DFT results

compound & space group & case & theory & computed energy band gap [eV] & expt. \\
\hline
LaLuO3 & Pnma & - & DFT-PBEsol & 4.16 & optical gap 5.6 eV (perovskite) \\
hexagonal Cr5Ge3C & P63/mcm & - & DFT-r2SCAN & 0.00 & - \\
La2CuP2O & C2/m & - & DFT-HSE06 & 0.35 & - \\
orthorhombic LuGe & Cmcm & on the lattice of YGe & DFT-HSE06 & 0.00 & - \\
Zr3WN6 & Cmc21 & - & DFT-HSE06 & 2.60 & - \\
monoclinic Pt2ZnSi & P21/m & - & DFT (LDA) & 0.00 & - \\
monoclinic Sc3GaAl4N8 & Cm & +2% biaxial strain in the (010) plane, other dimensions held & GW (G0W0 from r2SCAN) & 4.17 & - \\
CuScTe2 & I-42d & - & HSEsol & 1.86 & - \\